[r2SCAN+rVV10] NdAgCl4 (space group P4/nbm), (110) surface (remark: perhaps lowered by a distortion): surface energy = 0.45 J m-2